Calculated properties

the reaction ScCl3* + H* → ScCl2* + HCl* on Al/Sc-terminated Al3Sc(111)
functional: rev-vdW-DF2
remark: this method puts whole depositions too far uphill
reaction energy at infinite separation of the adsorbed species: 2.46 eV

gaseous Rh(NMe2)⁺, quartet, cation of: (dimethylamido)rhodium
functional: PBE0-D3(BJ)//ωB97X-D3(BJ)
remark: the doublet is spin-contaminated, so the true gap may differ much; a ground state's spin is unsure
relative electronic energy of the doublet state (quartet = 0): 0.14 eV